First-principles data

CrFe₇ in Fm3̄m, no. 225
functional: DFT-r2SCAN
DOS at the Fermi level: 0.78 per eV per atom

HfRhPdZn in I4̄m2, no. 119
functional: DFT-r2SCAN
DOS at the Fermi level: 0.29 per eV per atom

NiCu₄Zn₃ in Immm, no. 71
functional: DFT-r2SCAN
DOS at the Fermi level: 0.25 per eV per atom

SrPd₂Bi₃ in C2/m, no. 12
functional: r2SCAN+rVV10
DOS at the Fermi level: 0.42 per eV per atom